Calculated properties

1. MgCuSTe in P4/mmm: HSE12s mean atomic volume 20.0 Å3/atom
2. CuZn2AlTe4 in Aem2: HSE06 energy relative to the ordered I-42m structure 12.17 meV per atom
3. GdPtAl4Ge2 in R-3m: r2SCAN formation energy -0.74 eV/atom
4. Cs4Rb4ZnHgBi4 in C2/m, 1 GPa: HSE06 (remark: doubtful) hole effective mass mh* harmonically averaged over directions 1.065 m₀